DFT results

Formula & Symmetry & Method & μ_0M_s [T] & Spin polarization at the Fermi level [%] \\
\hline
Mg$_2$Fe$_3$O$_8$ & C2/m, monoclinic & r²SCAN+U & 0.17 & 100 \\
Ni2Zn & C2/m & r²SCAN & 0.21 & -43 \\